Calculated properties

LuNi2Ge3 [I4/mmm, tetragonal] by DFT-r2SCAN → magnetic moment per atom 0.00 μB per atom
LiCoMnO4 [P4_322, tetragonal] by DFT-r2SCAN → magnetic moment per atom 0.43 μB per atom
Ti4TaB6 [Cmmm, orthorhombic] by DFT-r2SCAN → magnetic moment per atom 0.00 μB per atom
HgCd4Te5 [R3m, rhombohedral] by r²SCAN+rVV10 → magnetic moment per atom 0.00 μB per atom